Computed values

- K2PbCuF8 [P-1]: r²SCAN abs(m_spin) on Cu (SOC) 0.73 Bohr magnetons, total spin magnetic moment with spin-orbit coupling 1.00 μB per formula unit
- Tl3Mn2VSe6 [C2/m, no. 12]: r²SCAN abs(m_spin) on Mn (SOC) 4.05 Bohr magnetons, abs(m_spin) on V (SOC) 2.03 Bohr magnetons, total spin magnetic moment with spin-orbit coupling 10.18 μB per formula unit
- CoPa4O10 [I4/m]: r2SCAN+U abs(m_spin) on Co (SOC) 2.68 Bohr magnetons, abs(m_spin) on Pa (SOC) 0.26 Bohr magnetons, total spin magnetic moment with spin-orbit coupling 1.51 μB per formula unit
- CrFeIr6 [P4/mmm, no. 123]: r²SCAN abs(m_spin) on Cr (SOC) 2.25 Bohr magnetons, abs(m_spin) on Fe (SOC) 3.21 Bohr magnetons, abs(m_spin) on Ir (SOC) 0.26 Bohr magnetons, total spin magnetic moment with spin-orbit coupling 2.30 μB per formula unit
- TlCeP2Se6 [P2_1/c, no. 14]: r2SCAN+rVV10 abs(m_spin) on Ce (SOC) 1.00 Bohr magnetons, total spin magnetic moment with spin-orbit coupling 0.99 μB per formula unit
- Ti6FeIr [I4/mmm]: r²SCAN abs(m_spin) on Fe (SOC) 1.77 Bohr magnetons
- WNi3Rh2 [Cmmm]: r²SCAN abs(m_spin) on Ni (SOC) 0.16 Bohr magnetons, total spin magnetic moment with spin-orbit coupling 0.62 μB per formula unit
- PuOsB4 [Pbam, no. 55]: r²SCAN abs(m_spin) on Pu (SOC) 4.05 Bohr magnetons
- Rb2Pa2USe6 [C2/m, no. 12]: r2SCAN+rVV10 abs(m_spin) on Pa (SOC) 1.12 Bohr magnetons, abs(m_spin) on U (SOC) 2.49 Bohr magnetons, total spin magnetic moment with spin-orbit coupling 5.74 μB per formula unit
- Bi2FeF8 [C2/m, no. 12]: r2SCAN+U abs(m_spin) on Fe (SOC) 3.44 Bohr magnetons
- Fr2ReCl6 [Fm-3m, no. 225]: r2SCAN+rVV10 abs(m_spin) on Re (SOC) 1.79 Bohr magnetons
- TlReCl6 [R-3]: r2SCAN+rVV10 abs(m_spin) on Re (SOC) 1.20 Bohr magnetons, total spin magnetic moment with spin-orbit coupling 1.94 μB per formula unit
- Cs2Sr2PuO6 [C2/m, no. 12]: r²SCAN abs(m_spin) on Pu (SOC) 1.91 Bohr magnetons, total spin magnetic moment with spin-orbit coupling 1.87 μB per formula unit
- Fe2RhPd2Pt [Pmc2_1, no. 26]: r²SCAN abs(m_spin) on Fe (SOC) 3.44 Bohr magnetons, abs(m_spin) on Rh (SOC) 0.95 Bohr magnetons, abs(m_spin) on Pd (SOC) 0.35 Bohr magnetons, abs(m_spin) on Pt (SOC) 0.45 Bohr magnetons, total spin magnetic moment with spin-orbit coupling 8.77 μB per formula unit
- RbUPuO6 [C2/m, no. 12]: r²SCAN abs(m_spin) on Pu (SOC) 2.54 Bohr magnetons, total spin magnetic moment with spin-orbit coupling 2.84 μB per formula unit
- Na2PdIBr6 [P1, no. 1]: r2SCAN+rVV10 abs(m_spin) on Pd (SOC) 0.50 Bohr magnetons